DFT results

1. Pd3AuZn in C2/c: r²SCAN theoretical VBM–CBM gap 0.0 eV